crystal; symmetry; system; theory; remark; ΔE_sub [eV]
chalcopyrite zinc germanium phosphide; -; W substitutional on Ge (W_Ge), substituted fraction x = 1/10; SG4; -; 2.1
ZrPd2Au; I4/mmm; Cu substitutional on Pd (Cu_Pd), substituted fraction x = 1/16; DFT (LDA); doubtful: it includes the strain energy of another functional's geometry; 1.2
Ga4As3Bi; C2; S substitutional on As (S_As) (site 1 of 2), substituted fraction x = 1/18; DFT-r2SCAN; doubtful; 0.2
B-tantalum pentoxide; -; Cd substitutional on Ta (Cd_Ta), substituted fraction x = 1/8; PET-OMat-S (machine-learned potential); -; 11.8
tantalum disilicide (TaSi2); P3212; Sc substitutional on Ta (Sc_Ta), substituted fraction x = 1/9; DFT-r2SCAN; -; 0.2
Ba3Ga2Al3; P63/mmc; Cu substitutional on Ga (Cu_Ga), substituted fraction x = 1/8; DFT-PBEsol; -; 1.0
cubic double perovskite strontium aluminum niobate; -; Ca substitutional on Nb (Ca_Nb), substituted fraction x = 1/4; DFT-PBEsol; -; 8.3
InTeS; Cmcm; P substituting for Te, 1 in 12; WC; doubtful: it includes the strain energy of another functional's geometry; 0.4
Cr2TiNbN4; P1; Cl substitutional on N (Cl_N) (site 5 of 8), substituted fraction x = 1/16; SevenNet-l3i5 (machine-learned potential); doubtful; 1.7
Ta3W4Cr; P4/mmm; Mo substitutional on Cr (Mo_Cr), substituted fraction x = 1/4; DFT-HSE06; -; -1.3
BaPd6Sb4; P-6m2; Sn substitutional on Sb (Sn_Sb) (9-fold site), substituted fraction x = 1/12; DFT-r2SCAN; -; -0.1
Ge2N2O; Cm; As substitutional on Ge (As_Ge), substituted fraction x = 1/12; DFT-r2SCAN; -; 3.1
Al6C3N2; R-3m; Ir substitutional on Al (Ir_Al) (next to 1 N), substituted fraction x = 1/24; DFT-PBEsol; doubtful; 3.9
Sr2B2S5; P1; Sb substituting for S (site 5 of 5), 1 in 20; WC; doubtful: it includes the strain energy of another functional's geometry; 3.8
HfCuAl5; P4/mmm; Zn substituting for Cu, 1 in 4; r2SCAN+rVV10; -; 1.1
Y3Sc2In2N7; Imm2; Pb substituting for In (site 2 of 2), 1 in 4; AM05; doubtful: it includes the strain energy of another functional's geometry; 2.1
Au7AgSn2Sb2; C2/m; Al substitutional on Sn (Al_Sn), substituted fraction x = 1/8; DFT-PBEsol; -; -0.2
1T-SiTe2; P-3m1; Br substituting for Te, 1 in 18; DFT (LDA); doubtful: it includes the strain energy of another functional's geometry; -1.5
Mg3SnSe4; I-42m; Pb substituting for Sn, 1 in 5; PET-MAD-S 1.6+D3(BJ) (machine-learned potential); -; -0.7
Ca5Cu2Cd; Fmmm; Sr substitutional on Ca (Sr_Ca) (9-fold site), substituted fraction x = 1/20; DFT-HSE06; doubtful: it includes the strain energy of another functional's geometry; 0.1
Ba2ThAg2Se5; C2/m; La substitutional on Ba (La_Ba), substituted fraction x = 1/6; BEEF-vdW; doubtful: it includes the strain energy of another functional's geometry; 0.8
Ni3Ti-type ZrPt3; -; Y substitutional on Zr (Y_Zr) (site 2 of 2), substituted fraction x = 1/8; DFT-PBEsol; -; 0.1
PdAg3; P63/mmc; Zn substitutional on Ag (Zn_Ag), substituted fraction x = 1/18; PET-OMat-S (machine-learned potential); -; -0.6
V3Ru5; Pbam; Mo substitutional on vanadium (Mo_V) (8-fold site), substituted fraction x = 1/12; DFT-r2SCAN; -; 1.3
Si4C3Ge; Pmn21; P substitutional on C (P_C) (site 1 of 3), substituted fraction x = 1/12; DFT (LDA); doubtful: it includes the strain energy of another functional's geometry; 1.4
Hg5ZnS6; P3m1; Cd substitutional on Hg (Cd_Hg) (site 2 of 5), substituted fraction x = 1/20; r2SCAN+D3(BJ); -; -1.2
lanthanum diphosphide (LaP2); Cc; Sr substitutional on La (Sr_La) (site 3 of 4), substituted fraction x = 1/8; SevenNet-0+D3(BJ) (machine-learned potential); -; 1.1
MgZnSn; Cmc21; Ga substitutional on Zn (Ga_Zn), substituted fraction x = 1/8; r2SCAN+rVV10; doubtful: it includes the strain energy of another functional's geometry; 0.3
cubic titanium trialuminide; -; Ga substitutional on Al (Ga_Al), substituted fraction x = 1/48; DFT-HSE06; doubtful: it includes the strain energy of another functional's geometry; 0.0
Ta4CuGa; P4/mcc; Nb substitutional on Ta (Nb_Ta), substituted fraction x = 1/16; DFT-PBEsol; -; 0.0
platinum(II) sulfide (PtS); P42/m; Hf substitutional on Pt (Hf_Pt) (site 1 of 3), substituted fraction x = 1/16; DFT-r2SCAN; doubtful; -1.5
Hg2ZnSe3; P3m1; I substitutional on Se (I_Se) (next to 4 Hg), substituted fraction x = 1/12; DFT-r2SCAN; doubtful; 0.4